DFT results

Formula, Symmetry, Functional, V/N [Å^3/atom]
Li2TiBr6, P-31m, HSE06+D3, 26.1